compound, space group, system, functional, result, observed
zinc-blende cadmium monosulfide, F-43m, "(110) surface, 6.2-Å-thick slab", DFT-LDA, computed minimum direct band gap 1.890 eV, "bulk CdS (sphalerite, F-43m): band gap 2.42 eV (298 K)"
orthorhombic zirconium digermanide (ZrGe2), Cmcm, "(010) surface, 14.9-Å-thick slab", DFT (PBE), density of electronic states g(E) within roughly 0.2 eV on either side of the Fermi level 0.324 states/eV per atom, -